A Pb-for-Na substitution in monoclinic NaMgBO3 [C2/c] (site fraction 1/6) was studied in DFT-r2SCAN, where its substitution energy E_sub equals 4.2 eV.